Calculated properties

crystal	space group	case	theory	result
LaZrSi	P4/nmm	Hf substituting for Zr, 1 in 8	DFT-r2SCAN	cell length a 4.324 angstrom; c-axis length 8.037 angstrom; avg. dopant–NN distance (8 neighbors) 2.931 angstrom; atomic volume change ΔΩ/Ω0 -0.325 %
hexagonal YPt2Al3	P6/mmm	-	DFT-r2SCAN	cell length a 5.378 angstrom; c-axis length 4.176 angstrom
Sc3Co2Pd	P4/mmm	-	DFT-r2SCAN	cell length a 3.195 angstrom; c-axis length 9.601 angstrom
trigonal Pt2In3	P-3m1	Hf atom occupying an In lattice site (Hf_{In}) (11-fold site), doped with 16.7% hafnium	DFT-r2SCAN	cell length a 4.557 angstrom; c-axis length 5.615 angstrom; avg. dopant–NN distance (11 neighbors) 3.009 angstrom; atomic volume change ΔΩ/Ω0 0.385 %
monoclinic NbSeS	Cm	-	rVV10	cell length a 5.955 angstrom; b-axis lattice constant 3.437 angstrom; c-axis length 12.65 angstrom; density 5.298 g cm⁻³; mean nearest-neighbor separation 2.571 angstrom; mean nearest-neighbour (NN) distance of selenium for a coordination number of 3 2.626 angstrom
orthorhombic PtAu4Ag	Cmmm	-	DFT-r2SCAN	cell length a 4.170 angstrom; b-axis lattice constant 11.94 angstrom; c-axis length 4.109 angstrom
orthorhombic ZrNb2VN4	Imm2	-	DFT-r2SCAN	cell length a 2.986 angstrom; b-axis lattice constant 10.92 angstrom; c-axis length 5.150 angstrom; density 7.590 g cm⁻³; mean nearest-neighbor separation 2.166 angstrom; shortest interatomic distance 2.150 angstrom
tetragonal Ta4NbW11Ge4Si28	I4mm	-	DFT-r2SCAN	cell length a 9.171 angstrom; c-axis length 15.91 angstrom
orthorhombic Ni3CuAl4	Pmmm	Zn atom occupying an Al lattice site (Zn_{Al}) (next to 8 Ni), 1-in-16 replacement	DFT-r2SCAN	cell length a 2.901 angstrom; b-axis lattice constant 4.065 angstrom; c-axis length 8.135 angstrom; avg. dopant–NN distance (8 neighbors) 2.531 angstrom; atomic volume change ΔΩ/Ω0 -0.062 %
trigonal Cd4Zn4Se7Te	P3m1	In atom occupying a Cd lattice site (In_{Cd}) (site 3 of 4), 1-in-12 replacement	DFT-r2SCAN	cell length a 4.185 angstrom; c-axis length 28.07 angstrom; avg. dopant–NN distance (4 neighbors) 2.778 angstrom; atomic volume change ΔΩ/Ω0 0.704 %
tetragonal Ta3S2	I4/mmm	-	r²SCAN+D3(BJ)	cell length a 3.305 angstrom; c-axis length 15.52 angstrom
orthorhombic CaAu2GeS4	I222	-	DFT-r2SCAN	cell length a 6.300 angstrom; b-axis lattice constant 8.715 angstrom; c-axis length 6.992 angstrom; density 5.492 g cm⁻³; mean nearest-neighbor separation 2.335 angstrom; mean nearest-neighbour (NN) distance of gold for a coordination number of 5 2.871 angstrom
LiSnBr3	P-1	-	DFT-r2SCAN	cell length a 4.347 angstrom; b-axis lattice constant 7.245 angstrom; c-axis length 10.21 angstrom
stannite Cu2ZnSnSe4	-	As atom occupying a Cu lattice site (As_{Cu}), 1-in-10 replacement	DFT-r2SCAN	cell length a 5.766 angstrom; c-axis length 11.47 angstrom; avg. dopant–NN distance (4 neighbors) 2.629 angstrom; atomic volume change ΔΩ/Ω0 3.061 %
Ti3TaRu2	P4/mmm	Nb substituting for Ta, 1 in 4	DFT-r2SCAN	cell length a 3.071 angstrom; c-axis length 9.802 angstrom; avg. dopant–NN distance (14 neighbors) 2.989 angstrom; atomic volume change ΔΩ/Ω0 0.016 %
Cu4P3Se4	P-1	As substituting for P (site 2 of 3), 1 in 12	DFT-r2SCAN	cell length a 6.471 angstrom; b-axis lattice constant 7.103 angstrom; c-axis length 10.61 angstrom; avg. dopant–NN distance (4 neighbors) 2.343 angstrom; atomic volume change ΔΩ/Ω0 0.885 %
Mo3Al2C	P4132	In substituting for Al, 1 in 8	DFT-r2SCAN	cell length a 6.890 angstrom; avg. dopant–NN distance (12 neighbors) 2.883 angstrom; atomic volume change ΔΩ/Ω0 1.623 %
TaRh2Ni	P4/mmm	-	DFT-r2SCAN	cell length a 3.852 angstrom; c-axis length 3.691 angstrom
rhombohedral GeSb2Te4	R3m	Rh atom occupying a Sb lattice site (Rh_{Sb}) (site 1 of 2), 1-in-8 replacement	r²SCAN+rVV10	cell length a 4.198 angstrom; c-axis length 42.35 angstrom; avg. dopant–NN distance (6 neighbors) 2.744 angstrom; atomic volume change ΔΩ/Ω0 -2.647 %
tetragonal Nb3Si2	P4/mbm	As atom occupying a Si lattice site (As_{Si}), 1-in-12 replacement	DFT-r2SCAN	cell length a 6.732 angstrom; c-axis length 3.521 angstrom; avg. dopant–NN distance (9 neighbors) 2.663 angstrom; atomic volume change ΔΩ/Ω0 0.463 %
orthorhombic perovskite SrZrO3	Pnma	In atom occupying a Sr lattice site (In_{Sr}), 1-in-8 replacement	DFT-r2SCAN	cell length a 5.837 angstrom; b-axis lattice constant 8.216 angstrom; c-axis length 5.789 angstrom; avg. dopant–NN distance (8 neighbors) 2.748 angstrom; atomic volume change ΔΩ/Ω0 -0.040 %
orthorhombic Ga2BN3	Imm2	-	DFT-r2SCAN	cell length a 2.959 angstrom; b-axis lattice constant 8.888 angstrom; c-axis length 4.275 angstrom
HgMnF6	R-3	-	DFT-r2SCAN	cell length a 5.081 angstrom; c-axis length 14.22 angstrom
tetragonal FeRhNi2	P4/mmm	Cu atom occupying a Fe lattice site (Cu_{Fe}), doped with 25% copper	DFT-PBEsol	cell length a 3.566 angstrom; c-axis length 3.620 angstrom; avg. dopant–NN distance (12 neighbors) 2.545 angstrom; atomic volume change ΔΩ/Ω0 -0.414 %
wurtzite AlN	P63mc	Ag substituting for Al, 1 in 36	DFT-r2SCAN	cell length a 3.119 angstrom; c-axis length 4.998 angstrom; avg. dopant–NN distance (4 neighbors) 2.151 angstrom; atomic volume change ΔΩ/Ω0 1.188 %
orthorhombic TaPt2	Pnma	-	DFT-r2SCAN	cell length a 4.947 angstrom; b-axis lattice constant 4.515 angstrom; c-axis length 8.537 angstrom; density 19.90 g cm⁻³; mean nearest-neighbor separation 2.715 angstrom; shortest interatomic distance 2.699 angstrom
cubic VPt3	Pm-3m	Ag atom occupying a Pt lattice site (Ag_{Pt}), 1-in-24 replacement	DFT-r2SCAN	cell length a 3.904 angstrom; avg. dopant–NN distance (12 neighbors) 2.780 angstrom; atomic volume change ΔΩ/Ω0 0.423 %
trigonal Cd4Zn2S3Te3	P3m1	Ga atom occupying a Cd lattice site (Ga_{Cd}) (site 2 of 4), 1-in-12 replacement	DFT-r2SCAN	cell length a 4.293 angstrom; c-axis length 20.97 angstrom; avg. dopant–NN distance (4 neighbors) 2.582 angstrom; atomic volume change ΔΩ/Ω0 -0.217 %
triclinic La2Si2O7	P1	S atom occupying an O lattice site (S_{O}) (site 1 of 14), 1-in-28 replacement	DFT-HSE06	cell length a 6.742 angstrom; b-axis lattice constant 7.082 angstrom; c-axis length 7.103 angstrom; average distance from the dopant site to its nearest neighbor 2.062 angstrom; atomic volume change ΔΩ/Ω0 2.450 %
BaSrPd2P2	P-3m1	As substituting for P, 1 in 8	DFT-r2SCAN	cell length a 4.189 angstrom; c-axis length 9.248 angstrom; avg. dopant–NN distance (3 neighbors) 2.506 angstrom; atomic volume change ΔΩ/Ω0 0.937 %
triclinic GeSb3Se6	P1	-	rVV10	cell length a 6.963 angstrom; b-axis lattice constant 6.964 angstrom; c-axis length 8.374 angstrom
CuBi4Te7	P-3m1	Ti substituting for Bi (site 2 of 2), 1 in 12	r²SCAN+D3(BJ)	cell length a 4.281 angstrom; c-axis length 23.70 angstrom; avg. dopant–NN distance (6 neighbors) 2.831 angstrom; atomic volume change ΔΩ/Ω0 -2.292 %